Simulation summary

an O vacancy with added H near the interface of SiO2 on relaxed Si0.5Ge0.5(001) (in the amorphous SiO2, 0.0 Å away from interface 1) was studied in DFT-HSE06 (remark: one site in one model; not checked against measurements), where its energy gained by binding H, relative to interstitial H 8.6 Å into Si0.5Ge0.5, for E_F at the Si0.5Ge0.5 valence-band edge equals 0.45 eV, its energy gained by moving H from an interstitial site 8.6 Å into Si0.5Ge0.5 to the bound site, E_F at the gap centre of Si0.5Ge0.5 equals 0.43 eV and its E_bind(H) w.r.t. H_i 8.6 Å into Si0.5Ge0.5, positive if bound, E_F at CBM(Si0.5Ge0.5) equals 0.43 eV.